| Crystal | Space group | Method | Remark | Bulk elastic modulus [GPa] |
|---|---|---|---|---|
| ordered In0.5Ga0.5S0.125Se0.875 | #6 | SevenNet-0+D3(BJ) (machine-learned potential) | - | 32 |
| Ba2TiNbO6 | Fm-3m | MACE-MPA-0 (machine-learned potential) | - | 156 |
| ZrSiC2 | #160 | PET-MAD-S 1.6 (machine-learned potential) | doubtful: the cell is unstable against strain in DFT | 157 |
| vanadium cobalt nickel silicide VCo2NiSi2 | #11 | MACE-MPA-0 (machine-learned potential) | - | 195 |